Computed values

compound  symmetry  theory  remark  mixing energy relative to RbSeO4F and KSeO4F in the P-1 structure [meV per atom]
KRbSe2O8F2  P1  r2SCAN  doubtful: it includes the strain energy of another functional's geometry  1.608